## MnN2Se2 in C2/m, spins up-up-down
rMS-RPBEl results
remark: doubtful
energy relative to the ferromagnetically initialized state: -20.50 meV per Mn atom

## Al1 Ga2 N3 Ti6 in C2/m, C2/m order with 67% unlike pairs
r2SCAN results
unit-cell parameter a: 5.169 Å
b lattice parameter: 8.954 Å
c: 6.960 Å
density: 5.275 g/cm³
avg. NN distance rNN: 2.257 Å

## CuAl6 in C2/m, at 10 GPa
LDA (VWN) results
calculated band-gap energy: 0.00 eV

## Ba3 Mn2 O6 Sr1 in C2, on the lattice of Ba3SrCu2O6
PBEsol results
density of electronic states g(E) within roughly 0.4 eV on either side of the Fermi level: 0.164 states/eV per atom
electron spin polarization in an energy window around EF: -24.24 %
highest spin moment of any atom: 3.264 Bohr magnetons

## FePt4Ni4 in I4/mmm, -1.6% uniaxial strain along [100]
PBEsol+DMFT results
max. long-lived d moment (PM state): 2.726 Bohr magnetons
largest equal-time local magnetic moment of any d shell: 2.913 Bohr magnetons

## Bi1 Cs1 Na1 Tl1 in R3m
PBEsol results
remark: doubtful: the gap is so narrow that the bands may be inverted
reciprocal of the direction-averaged inverse hole effective mass: 0.319 m0

## Pt2 S1 Se5 Zr1 in P3m1
N12-SX results
calculated direct gap Eg,dir: 1.477 eV

## ThCr2Si2-type SmCo2P2
PBEsol results
density of electronic states g(E) within roughly 0.2 eV on either side of the Fermi level: 2.070 states/eV per atom
electron spin polarization in an energy window around EF: 79.11 %
highest spin moment of any atom: 5.304 Bohr magnetons

## Cd4 Pb6 S5 Se4 Te1 in Pm, -3% uniaxial strain along [100]
SevenNet-0 (machine-learned potential) results
strain energy: 2.840 meV per atom
applied uniaxial stress (σ > 0 for tension): -1.117 GPa

## CaOF in C2/m
HSE06 results
atomic volume: 13.2 Å^3/atom

## Fe2 Ga4 Sc1 in I4/mmm, at 6 GPa
PBEsol results
atomic volume: 13.5 Å^3/atom

## La2 Li1 O6 Ta1 in P21/c, at 6 GPa
revPBE0 results
remark: doubtful: the step to a band edge, which was taken from another method's bands, may not hold here
calculated direct gap Eg,dir: 6.510 eV

## Pt1 Si4 in Ccce
PBEsol results
atomic volume: 15.1 Å^3/atom

## In4 S1 Se1 Te4 in Cm
r2SCAN+D3(BJ) results
formation energy from the elements: -0.46 eV per atom

## As2 Cd1 Co1 Mg1 O8 in P1, +1.6% biaxial strain in the (001) plane, other dimensions held
r2SCAN results
remark: doubtful: the result may have an error that comes from the set-up or the analysis
effective mass of electrons: 0.45 m0

## Cl2 Ge1 Se1 Sr4 in P2/m
PET-OMAD-S (machine-learned potential) results
formation energy from the elements: -1.63 eV per atom

## Au3 B2 Yb1 in P6/mmm
MACE-MPA-0 (machine-learned potential) results
remark: doubtful: it relaxed to a cell whose proportions differ from the given one's by over 8%
wavenumber of the lowest-lying optical phonon at the Brillouin zone centre (negative if imaginary): -60.56 cm-1

## YTi2N3 in I4/mmm
PET-OMAD-S (machine-learned potential) results
Voigt–Reuss–Hill shear modulus: 149.4 GPa
Hill Young's modulus EH: 362.6 GPa
elastic tensor component C11: 401.3 GPa
elastic tensor component C12: 156.6 GPa
elastic tensor component C13: 81.52 GPa
elastic tensor component C33: 456.3 GPa

## B4 Mn1 V2 in Immm
LDA results
atomic volume: 8.0 Å^3/atom

## Sr2Os4GeP3 in Amm2
MACE-MPA-0 (machine-learned potential) results
wavenumber of the lowest-lying optical phonon at the Brillouin zone centre (negative if imaginary): 70.61 cm-1

## Wadsley–Roth Nb12WO33, +1% biaxial strain in the (100) plane
PBEsol results
strain energy: 1.729 meV per atom
mean in-plane stress (negative in compression): 2.180 GPa

## Hf5Au in C2/m
PET-MAD-S 1.6 (machine-learned potential) results
formation energy from the elements: -0.15 eV per atom

## C2 Ge3 Si5 in R3m
r2SCAN results
calculated band-gap energy: 0.00 eV

## In1 Y2 Zn2 in P4/mbm
PBEsol results
remark: doubtful
density of electronic states g(E) within roughly 0.2 eV on either side of the Fermi level: 0.768 states/eV per atom

## Mg1 Pb1 Sn1 Te4 Zn1 in P2/m
HSEsol results
calculated band-gap energy: 0.00 eV

## ytterbium(II) bromide in P-3m1
HSE06+BSE results
refractive index n at 589 nm with electron-hole interaction: 1.965

## Cu1 Hf2 Ir1 Ti2 in P4/mmm, -1.2% biaxial strain in the (001) plane
HSE06 results
density of electronic states g(E) within roughly 0.2 eV on either side of the Fermi level: 0.353 states/eV per atom

## Ca3 O6 Sc2 in I4/mmm
WC results
effective mass of electrons: 1.49 m0

## Sr2ZnWO6 in I4/m
PBEsol results
remark: doubtful
reciprocal of the direction-averaged inverse hole effective mass: 0.817 m0

## Bi1 Hf6 In1 in Pm-3
PET-MAD-S 1.6 (machine-learned potential) results
remark: without LO-TO splitting
top zone-centre optical mode: 194 cm-1

## Co1 Ir1 Ti8 in P21/m, +1.5% shear strain between [001] and [100]
PET-MAD-S 1.6 (machine-learned potential) results
strain energy: 0.616 meV per atom
tangential stress: 0.827 GPa

## Cd1 Hg1 Se1 Te1 in P-4m2
LAK results
calculated direct gap Eg,dir: 0.268 eV